We ran r2SCAN+rVV10 on the reaction Si-H* + Ir(acac)3 → Si-Ir(acac)2* + Hacac (ligand exchange on a hydrogen-ended surface) on Si(100)-(2×1), with one H on each dimer atom (1.18 nm² cell) and found that its Ir–Si distance for the bond formed in the reaction, in the product is 2.32 Å.